Calculated properties

InMnNaS₃ (No. 160) by r2SCAN -> total magnetic moment per atom 0.00 μB per atom
IrFeMn₄ (No. 38) by r2SCAN (remark: the magnetic order is undecided) -> total magnetic moment per atom 0.28 μB per atom
CuNiO₂H₂F₂ (No. 43) by r2SCAN -> formation energy from the elements -1.43 eV/atom
CuNi₃N (No. 221) by PBE -> calculated band gap 0.00 eV; vs experiment: band gap 0 eV (perovskite, a metal, no gap)